| crystal | space group | case | theory | remark | result |
|---|---|---|---|---|---|
| trigonal Te | P3121 | interstitial W | DD-RSH-CAM | - | distance from the W atom to its nearest neighbour, Te (charge +3) 2.60 Å; distance from the W atom to its nearest neighbour, Te (charge +1) 2.65 Å; distance from the W atom to its nearest neighbour, Te (charge 0) 2.64 Å |
| 2H-MoTe2 | P63/mmc | W on Mo's site | DD-RSH-CAM | - | distance from the W atom to its nearest neighbour, Te (charge 0) 2.71 Å; displacement of the W atom from the lattice site (charge 0) 0.00 Å |
| α-As2Te3 | - | interstitial W atom (W_i) | DD-RSH-CAM | this charge state isn't settled | distance from the W atom to its nearest neighbour, Te (charge +4) 2.51 Å; distance from the W atom to its nearest neighbour, Te (charge +3) 2.50 Å; distance from the W atom to its nearest neighbour, As (charge +1) 2.55 Å; distance from the W atom to its nearest neighbour, As (charge 0) 2.55 Å |